First-principles data

tetragonal SrCaO2 [P4/mmm]; MACE-MPA-0 (machine-learned potential); energy relative to the P-6m2 structure -76.07 meV/atom